When LaYLu2O6 in Pmn21 is calculated with WC (remark: doubtful: it includes the strain energy of another functional's geometry), the energy of mixing from LaLuO3 and YLuO3 in the Pnma structure is 5.082 meV/atom.